pristine Co(0001), surface Co atom (bonded to 9 Co, and to Cl and Ti of the adsorbate; 0.1 Å above the adsorbate-free surface's top heavy atom; one of 2 alike) beside the adsorbed product of the step TiCl3* → TiCl2* + Cl* (earlier: TiCl4 dissociates at its bond to Cl), θ = 1.19 nm⁻² by r2SCAN ΔSCF on r2SCAN+rVV10 geometries (remark: its lab check passed, but had no case like this; the product may have lower forms; about the mean of a spin-split line) => Co 2p3/2 chemical shift referenced to the substrate's own Co 2p3/2 line -0.10 eV, Co 2p3/2 initial-state shift vs. the substrate line -0.13 eV, core-hole screening contribution to the Co 2p3/2 BE shift relative to the substrate signal 0.03 eV